Simulation summary

With scalar-relativistic Hartree-Fock, we obtain for the isolated neutral La–Lu diatomic system (lowest state found, head-on (180° c.m. scattering), c.m. energies) (remark: not checked against measurements) a distance of closest approach (at 1 eV) of 2.429 Å, a distance of closest approach (at 3 eV) of 2.218 Å, a distance of closest approach (at 10 eV) of 1.901 Å, a distance of closest approach (at 30 eV) of 1.596 Å, a distance of closest approach (at 100 eV) of 1.274 Å and a distance of closest approach (at 300 eV) of 1.005 Å.

Calculations on an isolated pair of neutral Rh and Ta atoms (lowest electronic state found, head-on collision, by centre-of-mass energy) with scalar-relativistic LDA (remark: not checked against measurements) yield a distance of closest approach (at 300 eV) of 0.937 Å, a distance of closest approach (at 1000 eV) of 0.715 Å and a distance of closest approach (at 3000 eV) of 0.528 Å.

Calculations on the isolated neutral Li–Ca diatomic system (lowest state found, head-on (180° c.m. scattering), c.m. energies) with scalar-relativistic LDA (remark: not checked against measurements) yield a distance of closest approach (at 1000 eV) of 0.2476 Å and a distance of closest approach (at 3000 eV) of 0.1318 Å.

Calculations on the isolated neutral K–Tc diatomic system (lowest state found, head-on (180° c.m. scattering), c.m. energies) with scalar-relativistic MP2 (remark: not checked against measurements) yield a distance of closest approach (at 3000 eV) of 0.3885 Å.

With scalar-relativistic LDA, we obtain for the isolated neutral C–Sr diatomic system (lowest state found, head-on (180° c.m. scattering), c.m. energies) (remark: not checked against measurements) a distance of closest approach (at 1 eV) of 1.545 Å, a distance of closest approach (at 3 eV) of 1.439 Å, a distance of closest approach (at 10 eV) of 1.251 Å, a distance of closest approach (at 30 eV) of 1.049 Å, a distance of closest approach (at 100 eV) of 0.819 Å and a distance of closest approach (at 300 eV) of 0.599 Å.

With scalar-relativistic CCSD(T), we obtain for the isolated neutral Ne–Tl diatomic system (lowest state found, head-on (180° c.m. scattering), c.m. energies) (remark: not checked against measurements; lacks spin-orbit coupling, which matters here) a distance of closest approach (at 1 eV) of 2.156 Å, a distance of closest approach (at 3 eV) of 1.863 Å, a distance of closest approach (at 10 eV) of 1.555 Å, a distance of closest approach (at 30 eV) of 1.293 Å and a distance of closest approach (at 100 eV) of 1.015 Å.

Calculations on the isolated neutral Ca–Pb diatomic system (lowest state found, head-on (180° c.m. scattering), c.m. energies) with scalar-relativistic CCSD(T) (remark: not checked against measurements) yield a distance of closest approach (at 300 eV) of 0.896 Å, a distance of closest approach (at 1000 eV) of 0.646 Å and a distance of closest approach (at 3000 eV) of 0.4543 Å.

Calculations on an isolated pair of neutral Sr and Ag atoms (lowest electronic state found, head-on collision, by centre-of-mass energy) with scalar-relativistic ωB97M-V (remark: not checked against measurements) yield a distance of closest approach (at 1 eV) of 2.213 Å, a distance of closest approach (at 3 eV) of 2.015 Å, a distance of closest approach (at 10 eV) of 1.726 Å, a distance of closest approach (at 30 eV) of 1.449 Å, a distance of closest approach (at 100 eV) of 1.157 Å and a distance of closest approach (at 300 eV) of 0.918 Å.